Calculated properties

Q: What does r²SCAN+rVV10 give for the reaction 1/2 Cl2(g) → Cl(surface) on AlN (10-10) surface, bare before adsorption, with 8.6 × 10¹⁴ Cl atoms/cm² adsorbed (A = 0.93 nm² per surface cell) (remark: not checked against measurements; a rebuilt layer, which a real surface needn't reach)?
A: The avg. reaction energy, zero to current coverage is -1.67 eV and the average reaction energy from 6.5 per nm² to this coverage is 0.38 eV.

Q: What does ωB97M-V/SMD//B3LYP-D4 give for the aqueous reaction H2O2 + Ti(NH2)3(NHTi(NH2)3) → Ti(NH2)4 + Ti(NH2)3(OOH) (undissociated molecules at 1 mol/L in pure water, no explicit solvent) (remark: checked against only a few measurements)?
A: The G(products) − G(reactants) at 25 °C is -24.9 kJ mol⁻¹ and the reaction electronic energy is -13.0 kJ mol⁻¹.